CrPt4NiP in P4/mmm
functional: HSE06
remark: doubtful: it includes the strain energy of another functional's geometry
energy of formation: -0.47 eV/atom

ScHfTaO6 in P-31c
functional: PBEsol
static permittivity: 33.4

TiNbNi2Cu in Ama2
functional: r²SCAN+rVV10
energy of formation: -0.18 eV/atom

VScO3 in P63/mmc
functional: MACE-MPA-0 (machine-learned potential)
remark: without LO-TO splitting
top optical phonon: 595 cm-1